Crystal, Space group, System, Functional, Remark, Result
bare C54-TiSi2(001), -, "surface Ti atom (bonded to 7 Si, and to O of the adsorbate; level with the adsorbate-free surface's top heavy atom; one of 2 alike) beside intact adsorbed Mo(CO)6, coverage 0.64 per nm²", r²SCAN on r²SCAN+rVV10 geometries, "the thin slab distorts; the surface is metastable, as it has a lower form; at best metastable, as a reacted form is lower", "Bader charge of Ti (ground state) 1.33 e; Bader charge of Ti (with the core hole, counting its charge) 0.93 e; range of the initial-state Ti 2p3/2 shifts over the like atoms (highest less lowest) 0.08 eV"
single layer of SnS-type SiTe, -, "lowest form kept from a search in a 2×2 cell, on the polar form's lattice, space group Pmn21", r²SCAN+rVV10, "not checked against measurements; only roughly relaxed, and may have returned to the polar or another known form", magnitude of the electrostatic potential step across it 0.00 V; thickness between its outer atomic planes 2.86 Å
SiO2 glass with six Si atoms per OH group (represented by Si36O75H6), -, "reaction Si-O + HBr → Si-Br + H-O of one molecule with one Si-O bond, attack on Si bonded to 4 O, cleaving one 1.61 Å bond to O that bridges 2 Si at 141°, site chosen for low product energy", r²SCAN on r²SCAN+rVV10 geometries, "barely checked against measurements; the glass is a bond-switching model; probably about 0.2 eV too low, to judge by coupled cluster on molecules", transition-state energy (relative to the free gas and the empty glass) 1.37 eV; activation barrier (from the molecule's lowest state beside the bond) 1.20 eV
monoclinic ZrO2, P21/c, "Mg on Zr's site next to Nb on Zr's site, in its lowest form at each charge", HSE, the pair may not be bound; the supercell may bias an open shell's anisotropy; not checked against measurements, "lowest principal value of the elastic dipole (positive if it expands the crystal) (charge -3, Fermi level at the valence band top) -3.7 eV; middle principal value of the elastic dipole (positive if it expands the crystal) (charge -3, Fermi level at the valence band top) -0.8 eV; highest principal value of the elastic dipole (positive if it expands the crystal) (charge -3, Fermi level at the valence band top) 10.7 eV"
wurtzite gallium nitride, -, "substitutional fluorine on the nitrogen site adjacent to substitutional tin on the gallium site, ground-state configuration in each charge state", DD-r²SCAN, not checked against measurements, "relaxation volume (charge +1, Fermi level at the valence band top) 10.8 Å³; relaxation volume (charge +1, Fermi level at the conduction band bottom) 16.9 Å³; slope of the formation energy with tensile biaxial strain in the (001) plane (charge +1, Fermi level at the valence band top) -253 meV/%; slope of the formation energy with tensile strain under uniaxial stress along [100] (charge +1, Fermi level at the valence band top, minimum over orientations) -97 meV/%; slope of the formation energy with tensile strain under uniaxial stress along [100] (charge +1, Fermi level at the valence band top, maximum over orientations) -62 meV/%"
"bare Si(111), with adatoms and rest atoms (2×2)", -, "surface Si atom (bonded to 3 Si; 1.1 Å below the adsorbate-free surface's top heavy atom) beside intact adsorbed acetic acid, θ = 0.65 nm⁻²", r²SCAN ΔSCF on r²SCAN+rVV10 geometries, "the real surface's full reconstruction is left out; at best metastable, as a reacted form is lower; a bond of the surface opens", "core-level Si 2p3/2 binding energy (from the vacuum level of the adsorbate-free surface, calibrated to one measured line) 103.24 eV; core-level Si 2p3/2 binding-energy shift (relative to the substrate's own line) -0.83 eV; initial-state part of the Si 2p3/2 shift (relative to the substrate's own line) -0.39 eV; final-state (screening) part of the Si 2p3/2 shift (relative to the substrate's own line) -0.44 eV"
gas-phase reaction Ru(C2H5)Cp(CO)2 + Si(CH3)(OSiH3)3 → Ru(CH3)Cp(CO)2 + Si(OSiH3)3(CH2CH3), -, second reactant: a molecular model of a methyl; surface modeled: a low-k organosilicate, ωB97X-D3(BJ), -, Ru-C distance (new bond in the first product) 2.12 Å; Ru-C Mayer bond order (new bond in the first product) 0.94; Hirshfeld charge on the Ru in the first product 0.33 e; Si-C distance (new bond in the second product) 1.84 Å; Si-C Mayer bond order (new bond in the second product) 1.16; Hirshfeld charge on the Si at the reaction site in the second product 0.56 e
aqueous half-reaction [Cu(C6H5N3)2(H2O)4]²⁺ + e⁻ ⇌ [Cu(C6H5N3)2(H2O)]⁺ + 3 H2O, -, "ligand, in any protonation state: benzotriazole", ωB97M-V/SMD//B3LYP-D4 with no outer waters and a literature proton hydration energy, this method missed its lab check; the method's mean absolute error on like measurements is 0.49 V, standard reduction potential vs SHE 0.86 V